We ran PBEsol+SOC on tetragonal B2 Ba1 Ir2(101) in I4/mmm, No. 139 (d_slab = 7.4 Å) and found that its work function Φ is 4.18 eV.